r2SCAN+rVV10 gives a free-standing (001) film of 6 cation layers cut from polar orthorhombic (Pca21) HfO2 (polar axis c, 1×2 cell, with 2 × (OH⁻ added on the positive face and H⁺ added on the negative face), doped with 2 Dy for Hf and 1 O vacancy per 52 Å² cell, dopants in the middle layers) (remark: not checked against measurements; the doped film is only metastable; sensitive to the arrangement of H; its sign can depend on which middle layer the dopants took) a vacuum-level offset of the doped film minus that of the undoped film (positively polarized surface relative to negatively polarized surface) of -1.47 eV.
hybrid DFT (HSE06) predicts that S on O's site in InGaZnO4 [P2/m] (Ga and Zn ordered in rows, charge +3, spin 1/2, on the O site with 3 In and 1 Zn at a mean 2.12 Å, about C1 symmetry, nucleus: In with 6 O at 2.14 to 2.23 Å, 4.22 Å from the atom with the most spin) (remark: this charge is never the stable one) has an indium-115 quadrupole coupling constant eQV_zz/h of 181 MHz, an asymmetry parameter η of 0.56, a ∫(ρ↑ − ρ↓) dV over the atom's Voronoi cell of 0.007 electrons, an atomic p spin population ρp (PAW sphere) of 0.004 electrons and an atomic d spin population ρd (PAW sphere) of 0.005 electrons.
r2SCAN+rVV10 gives a CaTiO3-based perovskite alloy with 1 Ta on the Ti sublattice and 1 N on the O sublattice per 8 formula units (lowest arrangement found, stress-free, space group P1) (remark: not checked against measurements) an ECoN(Ti) of 5.9, a maximum displacement of titanium atoms from their ideal sites of 0.08 Å, a mean distance between tantalum and its coordinating neighbours of 1.989 Å, a shortest nearest-neighbour bond length at Ta sites of 1.930 Å, an ECoN(Ta) of 5.9 and a maximum displacement of tantalum atoms from their ideal sites of 0.06 Å.
HSE06 on r2SCAN geometries predicts that an O atom (bonded to 2 In and 2 Ga at 1.95 to 2.28 Å) in amorphous ternary oxide containing indium and gallium in a mole ratio of 1 to 5 (defect-free, quenched sample 1) (remark: such values missed their lab check; a learned potential made the glass; the sign means little, as η is near 1) has a ¹⁷O C_Q of -2.08 MHz.
transition-state theory on HSE06-D3(BJ)//r2SCAN+rVV10 predicts that the reaction BuSH → SBu* + H* (by S-H scission, opening one of the surface's Si-O bonds; BuSH = butanethiol) on a-SiO2 substrate with 4.1 Si-CH3 sites per square nanometre (1.45 nm² cell, gas at 10 Pa) (remark: r2SCAN+rVV10 missed its lab check on sticking probabilities; may include the release of crowding strain; one patch of a glass that a learned potential made; the slab may have a lower form) has an Ea(from adsorbed state, 250 °C) in the Arrhenius rate law of 1.16 eV, a log10 of the forward rate constant from the adsorbed state (s⁻¹) at 250 °C of 0.4, a log10 of the reverse rate constant in s⁻¹ at 250 °C of 5.7 and a log10(r_fwd / s⁻¹) per site at 250 °C, reverse reaction neglected of -6.2.
harmonic transition-state theory on optB88-vdW//rev-vdW-DF2 gives *CH3CH2CH3 → *CH3CHCH3 + *H on the N/Ti-terminated TiN(100) facet (remark: the same calculation in rev-vdW-DF2 missed its lab check on barriers) a log10(k1/s⁻¹), forward step, T = 200 °C of -3.3, a log10(k1/s⁻¹), forward step, T = 300 °C of -0.7, a log10(k1/s⁻¹), forward step, T = 400 °C of 1.1, a log10 kb (s⁻¹ per site, unit coverages) at 300 °C of 7.5 and a log10 of the probability of reaction per surface impingement from the gas at 300 °C of -12.4.
DFT (r2SCAN) gives an O atom (bonded to 2 In and 2 Zn; 3.36 Å from the defect) at an O vacancy holding one H (charge -1; as H on metal; the missing O was bonded to 1 In, 1 Ga and 2 Zn; nearest metals Zn at 1.9 Å, Ga at 1.9 Å, Zn at 2.4 Å, In at 3.2 Å and Ga at 3.4 Å) in amorphous In-Ga-Zn-O (In:Ga:Zn = 3:1:2) (remark: such values missed their lab check; a learned potential made the glass; it may ionize in a larger cell; metals trap two of the electrons, and in HSE06 such forms are almost never as stable as charge +1) a ¹⁷O C_Q of -1.53 MHz and an electric field gradient asymmetry parameter of 0.69.
r2SCAN+rVV10 predicts that the reaction Si-H* + Mo(NtBu)2(NMe2)2 → Si-Mo(NtBu)2(NMe2)* + HNMe2 (ligand exchange on a hydrogen-ended surface) on H-covered Si(100)-(2×1) at 1 ML (one H per dimer atom) (1.18 nm² cell) (remark: not checked against measurements) has an adsorption energy before reaction (negative if bound) of -0.74 eV and a reaction energy from separated reactants to separated products of -0.46 eV.
RPBE predicts that a single W adatom on one layer of pseudomorphic Zn on Cu(111) (remark: not checked against measurements; the adatom is metastable, as it's lower once it enters or rearranges the surface; functionals disagree on its spin; the added element's arrangement is assumed) has an adatom migration barrier for hopping in the most favourable direction of 0.643 eV.
PBEsol ΔSCF on r2SCAN+rVV10 geometries predicts that an O atom (in Cl3MoO; bonded to Mo, and to Ru of the surface) of the adsorbed product of the step MoOCl4 → MoOCl3* + Cl* on bare Ru(0001) (coverage 0.99 per nm²) (remark: its lab check passed, but had no case like this; the product may have lower forms) has an O 1s binding energy (referenced to the Fermi level, calibrated to one measured line) of 530.16 eV.
DFT (LDA) predicts that polar orthorhombic (Pca21) ZrO2 with Al on 6.25% of the cation sites and compensating vacancies on 1.56% of the O sites ((001) film at -3% biaxial strain, one quasi-random Zr30Al2O63 cell, single domain, axis 1 the long one and 3 along the polarization as counted from fluorite) (remark: not checked against measurements; functionals disagree widely) has an out-of-plane d33,f of a substrate-clamped film of -1.04 pm/V.
rev-vdW-DF2 gives Ni(CO)3 on the Ni/Si-terminated NiSi(010) surface (b < a < c setting) a total net Bader charge summed over the adsorbate atoms of -0.89 e, a ΔWF on adsorption, 1.16 nm² per adsorbate of 0.40 eV and a top harmonic vibrational frequency of the adsorbed species of 2033 cm⁻¹.
transition-state theory on r2SCAN+rVV10 gives the reaction InMe3 → InMe2* + Me* (InMe3 = trimethylindium) on a-HfO2 (6.7 OH/nm²) (1.19 nm² cell, gas at 10 Pa) (remark: this method missed its lab check on sticking probabilities; one patch of a glass that a learned potential made; the product can fall back, so it assumes a further step that takes 1 s; the saddle may be that of another motion; with estimated vibrations) a common logarithm of the net per-site reaction rate in s⁻¹ at 150 °C, competition from other reactions ignored of -2.4, a common logarithm of the net per-site reaction rate in s⁻¹ at 250 °C, competition from other reactions ignored of -4.6, a common logarithm of the net per-site reaction rate in s⁻¹ at 350 °C, competition from other reactions ignored of -6.2 and a common logarithm of the net per-site reaction rate in s⁻¹ at 450 °C, competition from other reactions ignored of -7.4.
DFT (r2SCAN) predicts that nitrogen substituting for oxygen in amorphous indium gallium zinc oxide (In:Ga:Zn = 2:1:2) (at an O site originally bonded to Ga at 1.82 Å, Ga at 1.85 Å, Zn at 1.98 Å) (remark: a learned potential made the glass; not checked against measurements, and a related check on crystals missed; a single hole may be bound too weakly; one site in one model) has a donor ionization energy (+/0) of 0.72 eV, a trap depth Ec − Et (0/−) of 0.27 eV, a trap level Et − Ev (+/0) of 0.44 eV and an acceptor ionization energy (0/−) of 0.89 eV.
ωB97X-D3(BJ) predicts that the reactant complex of the gas-phase reaction MoH2Cp2 + SiH3OH → MoH(OSiH3)Cp2 + H2 (singlet; second reactant: a molecular model of a lone silanol, in its smallest model; surface modeled: silica) has a Mo-H bond length (bond that breaks during the reaction) of 1.68 Å, a MBO(Mo–H) for the bond broken during the reaction of 0.83, a H-O bond length (bond that breaks during the reaction) of 0.98 Å, a MBO(H–O) for the bond broken during the reaction of 0.87, a Mo–O distance (bond formed in the reaction) of 3.61 Å and a molybdenum-oxygen bond order from Mayer analysis for the bond that the reaction forms of 0.00.
DFT-PBEsol predicts that wurtzite AlN with 33.3% Sc on the cation sublattice (stress-free, one quasi-random Al32Sc16N48 cell) has a unit-cell parameter a of 3.268 Å and a lattice parameter c of 4.976 Å.
rev-vdW-DF2 gives SiH3(NMe2) adsorbed on bare cubic TaN(100), distorted (coverage 0.65 per nm², intact) (remark: the same calculation in r2SCAN+rVV10 missed its lab check; the thin slab distorts; the surface is metastable, as it has a lower form) an adsorption energy (negative if bound) of -2.03 eV.
ωB97M-V//ωB97X-D3(BJ) gives gaseous CH3OCH2CHCH3 (remark: not checked against measurements) an ionization energy (adiabatic, cation rearranged) of 5.90 eV.
scalar-relativistic r2SCAN predicts that an isolated pair of neutral Fe and Sb atoms (lowest electronic state found, the interaction energy over the bare nuclei's repulsion) (remark: not checked against measurements) has a screening function at an interatomic distance of 2.2 Å of -0.000193.
rev-vdW-DF2 predicts that MoHCp adsorbed on Mo(111) has a shortest bond between an Mo atom of the adsorbate and an Mo atom of the surface of 2.65 Å, a d_min(H–Mo), adsorbate H to surface Mo of 1.98 Å, a longest Mo-C bond length in the adsorbate of 2.37 Å, a longest C–C bond in the adsorbed species of 1.44 Å and a Mo–H bond length in the adsorbate of 1.93 Å.
ωB97M-V/SMD//B3LYP-D4 gives the aqueous cleavage of the Si-O bond of SiF3-OSO2OH (a cluster model of SiO2 in sulfuric acid) by HF2⁻ (3 further explicit waters, etchant at 1 mol/L, associative path) (remark: this method missed its lab check) a gas-phase electronic term ΔE‡_gas of the Gibbs energy of activation at 25 °C of 50.6 kJ/mol, a contribution of implicit solvation to the free energy of activation at 25 °C of -36.4 kJ/mol, a zero-point vibrational energy (ZPVE) contribution to the Gibbs energy of activation at 25 °C of -0.1 kJ/mol, a thermal enthalpy contribution to ΔG‡ at 25 °C of -2.8 kJ/mol and a −TΔS contribution to ΔG‡ at 25 °C of 6.8 kJ/mol.
DFT (r2SCAN) predicts that an O atom (bonded to 2 Ga and 1 Zn; 3.58 Å from the defect) at an O vacancy (charge 0; the missing O was bonded to 2 Ga and 1 Zn; nearest metals Ga at 1.4 Å, Zn at 1.8 Å, Ga at 2.1 Å, Ga at 3.3 Å and Zn at 3.3 Å) in amorphous Ga-Zn oxide (Ga:Zn = 1:1) (remark: not checked against measurements; a learned potential made the glass; with the core hole its sign may differ) has an initial-state oxygen 1s core-electron binding energy minus its mean value in the film without defects of 0.02 eV and a ΔEB(O 1s, initial state) with respect to the same site in the defect-free cell of -0.04 eV.
RPBE + defect scattering theory predicts that Co on the Cu site in CuAl [C2/m] (the 4i Cu site whose nearest neighbor is Al at 2.38 Å, cell with β = 125°) (remark: not checked against measurements) has a direction-averaged residual resistivity per atomic percent in the dilute limit of 4.42 μΩ cm per at.%.
HSE06 + transition-state theory with r2SCAN prefactors predicts that H interstitial in amorphous In-Ga-O (In:Ga = 2:1) (180-atom sample no. 2) (remark: a learned potential made the glass; the activation energy is too high, to judge by measurements) has an Arrhenius Ea of defect diffusivity D, charge +1, 100–400 °C of 1.12 eV and a log10 of the diffusion pre-exponential factor D0 in cm²/s, charge state +1, 100 to 400 °C of -1.6.
DFT (r2SCAN) predicts that F_O in the TaC(001)/m-HfO2(001)/TaC(001) stack (8.9 Å from the electrode's outer plane at interface 1, in the monoclinic HfO2, at a site bonded to 3 Hf, 7.5×10¹³ per cm²) (remark: one site in one model) has a defect charge q for the Fermi level at that of the electrode of 1 e, a Bader charge transfer from defect to electrode, in electrons gained by the electrode of 0.33, a Bader charge on F of -0.81 e and a nearest-neighbor distance of the F atom, to Hf of 2.16 Å.
r2SCAN+rVV10 predicts that aniline adsorbed on (0001) face of beta-Si3N4 with a mixed termination of 6.0 Cl and 6.0 NH per square nanometre (1.50 nm² cell) (remark: not checked against measurements) has an energy of molecular adsorption, with negative values meaning bound of -0.41 eV.
HSE06 (relaxed in HSE06) predicts that an O vacancy in amorphous In-Ga-Zn oxide (In:Ga:Zn = 1:4:1) (mean over samples, Fermi level at the conduction band minimum, against ½O2) (remark: a learned potential made the glass; not checked against measurements) has a formation energy of the most favorable site in the +2 charge state of 2.85 eV and a formation energy of the most favorable site in the 0 charge state of 2.58 eV.
CCSD(T)//ωB97X-D3(BJ) gives the gas-phase EI fragmentation pathway CClBrI2 + e⁻ → CBrI2 + Cl⁺ + 2e⁻ a minimum energy thermochemically required for the reaction at 0 K of 15.70 eV.
DFT-PBEsol gives Mn on In's site in zinc-blende InP [F-43m] (charge -1, 5 unpaired electrons) an isotropic on-site force constant of Mn of 7.4 eV/Å².
DFT (r2SCAN) predicts that a free-standing [100] NW (diameter 1.04 nm) of cobalt disilicide [Fm-3m] (36 atoms per repeat, as Co12Si24) (remark: not checked against measurements; magnetic here, unlike the bulk, perhaps spuriously) has an energy ΔE above the bulk crystalline phase (T = 0 K) of 0.623 eV per atom and a surface excess energy based on nominal area at 0 K of 2.07 J m⁻².
transition-state theory on r2SCAN+rVV10 gives the reaction O-H* + MoF6 → O-MoF5* + HF on 4H-SiC(0001) surface with one OH group bonded to each topmost Si (0.98 nm² cell, gas at 10 Pa) (remark: not checked against measurements; on the hexagonally stacked one of this polytype's two terraces) an Arrhenius desorption energy E_des of the gaseous product, T = 250 °C of 0.41 eV, a lg(A/s⁻¹), desorption of the gaseous product, T = 250 °C of 15.7 and a decadic logarithm of the rate constant for release of the gaseous product from the surface in s⁻¹ at 250 °C of 11.8.
HISS predicts that O-site vacancy in 1:5 In:Zn amorphous oxide (cation atomic ratio) (Fermi level at the conduction band minimum, against ½O2) (remark: a learned potential made the glass; not checked against measurements) has a standard deviation of the site-dependent formation energy for the charge state q = +2 of 0.66 eV.